Simulation summary

PET-OMat-S (machine-learned potential) run on La6RhCo2 (P-31m) finished: K_0 = 22 GPa
AM05 run on Cs2RuCl6(110) surface (Fm-3m), 3.6 Å slab finished: net magnetic moment μ = 0.22 μB/atom
HSE06 hybrid DFT run on Sc4GeS2 (P21/m), Al substituting for Ge, 1 in 4 finished: substitution energy = 1.30 eV
r2SCAN meta-GGA run on HfZrTi2N4 (P4mm), (110) surface, 6.6 Å film finished: surface energy per unit area = 1.44 J/m2